Simulation summary

Formula; Space group; Method; Mean Bader charge (Y) [e]; Mean Bader charge (In) [e]; Mean Bader charge (Ge) [e]
Y3InGe2; Pnma; DFT-r2SCAN; 1.50; -0.87; -1.81